{"compound": "In0.6875Ga0.3125As/In0.3125Al0.6875As0.625Sb0.375 on In0.75Al0.25As(001)", "method": "HSE06 + SOC", "electron barrier from the first layer into the second [eV]": 0.995, "hole barrier from the first layer into the second [eV]": -0.0103, "computed first layer's gap [eV]": 0.405, "computed second layer's gap [eV]": 1.39}
{"compound": "LaInO₃/SrSnO₃ heterojunction, (001) orientation, at the in-plane lattice constant of LaInO₃", "method": "a dielectric-dependent hybrid + SOC", "remark": "this method failed a lab check: barrier for electrons", "electron barrier from the first layer into the second [eV]": -1.49}